Calculated properties

Calculations on Li3PS4 (space group P-43m) with HSE06 yield a calculated band gap of 2.5 eV. With optB88-vdW, we obtain for Au3Rb2KCs3Cl3 (space group Cm) a calculated band gap of 2.8 eV. Calculations on Zn3CdS3Te (space group P3m1) (at 1 GPa) with HSE06 yield a calculated band gap of 1.1 eV. With HISS, we obtain for SnP (space group C2/m) a calculated band gap of 1.0 eV. With HSE12s, we obtain for HfSnSe2Te2 (space group P-3m1) (-1.2% uniaxial strain along [0001]) a calculated band gap of 0.0 eV. Calculations on kesterite SnCu2BeSe4 with GW (G0W0@r2SCAN) yield a calculated band gap of 0.9 eV. Calculations on LiAuTe (space group F-43m) with HSE06 yield a calculated band gap of 0.0 eV. With HSE06, we obtain for KAlS2 (space group P-4m2) a calculated band gap of 3.0 eV. Calculations on Zn2SiO4-III with r²SCAN yield a calculated band gap of 3.4 eV. As measured, Zn2SiO4 (willemite, R-3) has a band gap of 5.4 eV. Calculations on InGaP2 (space group Cmmm) (at 1.5 GPa) with PBEsol+D3 yield a calculated band gap of 1.0 eV. When Ga0.5In0.5P (alloy, F-43m) at ambient pressure is measured, the band gap is 1.85 eV (direct). With HSE06, we obtain for CoTa4Si (space group I422) a calculated band gap of 0.0 eV. Calculations on Hf3InN4 (space group Pm-3m) with HSE06 yield a calculated band gap of 0.0 eV. Calculations on Ga3InP3As (space group Amm2) with B1WC yield a calculated band gap of 1.8 eV. With HSE06, we obtain for MoCa2O5 (space group C2) a calculated band gap of 4.5 eV. Calculations on Sc6SiGeC2 (space group Fm-3m) (+1.6% biaxial strain in the (001) plane) with HSE06 yield a calculated band gap of 0.0 eV. Calculations on V2ScLuO8 (space group I-4m2) with HSE06 yield a calculated band gap of 4.4 eV.